Calculated properties

r2SCAN+rVV10 run on polar orthorhombic (Pca21) Hf0.5Zr0.5O2, clamped to the polar phase's (111) plane at -2% biaxial strain, in its own lowest orientation, one quasi-random Hf16Zr16O64 cell (remark: not checked against measurements) finished: calculated VBM–CBM gap = 4.60 eV
r2SCAN meta-GGA run on monoclinic (P21/c) HfO2 with Ti on 6.25% of the cation sites, clamped to the polar phase's (001) plane at -3% biaxial strain, in its own lowest orientation, one quasi-random Hf30Ti2O64 cell (remark: not checked against measurements) finished: calculated VBM–CBM gap (counting any defect levels) = 3.49 eV
HSE06 on r2SCAN+rVV10 geometries run on 4-layer stack of WSi2N4 in AbBcBbA BcCaCcB CaAbAaC AbBcBbA stacking, stacking sequence read from the bottom up, capital letters denote anions (remark: not checked against measurements) finished: calculated VBM–CBM gap = 2.34 eV
HSE06 hybrid DFT run on wz-AlN:Ca,Hf with 12.5% Ca and 12.5% Hf as percentages of all cation sites, no applied stress, one SQS realization with cell contents Al36Ca6Hf6N48 (remark: this method missed its lab check) finished: calculated VBM–CBM gap (counting any defect levels) = 2.95 eV
HSE06 on r2SCAN+rVV10 geometries run on polar orthorhombic (Pca21) ZrO2, -3% biaxial strain in the (101) plane of the film (remark: not checked against measurements) finished: calculated VBM–CBM gap = 5.51 eV
DD-PBE0 on r2SCAN+rVV10 geometries run on (110) SrTiO3/CaHfO3 perovskite SL, 1 and 1 cation planes in turn, stress-free, space group Ccc2 (remark: not checked against measurements) finished: calculated VBM–CBM gap = 5.03 eV
r2SCAN meta-GGA run on polar orthorhombic (Pca21) ZrO2 with Sn on 12.5% of the cation sites, stress-free, one quasi-random Zr28Sn4O64 cell (remark: not checked against measurements) finished: calculated VBM–CBM gap (counting any defect levels) = 4.25 eV
optB88-vdW//rev-vdW-DF2 run on alpha-Al2O3 (R-3c) (remark: on a k-mesh that can miss the band edges) finished: calculated VBM–CBM gap = 6.18 eV [measured: band gap 8.8 eV (α, direct)]
GGA-PBEsol run on rutile TiO2 with 2 B_Ti and 1 V_O per 16-f.u. cell, minimum-energy configuration among those examined, symmetry P1, at zero applied stress (remark: not checked against measurements) finished: calculated VBM–CBM gap = 2.12 eV
r2SCAN+rVV10 run on oxygen-deficient m-Hf0.25Zr0.75O2, S.G. P21/c, 1.56% of the oxygen sublattice vacant without charge compensation, no applied stress, one SQS realization with cell contents Zr24Hf8O63 (remark: not checked against measurements) finished: calculated VBM–CBM gap (counting any defect levels) = 1.62 eV
GGA-PBEsol run on monoclinic (P21/c) Hf0.5Zr0.5O2 with La on 12.5% of the cation sites, Si on 6.25% of the cation sites and compensating vacancies on 3.12% of the O sites, stress-free, one quasi-random Hf13Zr13La4Si2O62 cell (remark: not checked against measurements) finished: calculated VBM–CBM gap (counting any defect levels) = 3.76 eV
HSE06 on r2SCAN+rVV10 geometries run on wurtzite AlN with Zr on 6.25% of the cation sites and compensating vacancies on 2.08% of the cation sites, (0001) film at -3% biaxial strain, one quasi-random Al44Zr3N48 cell (remark: this method missed its lab check) finished: calculated VBM–CBM gap (counting any defect levels) = 3.68 eV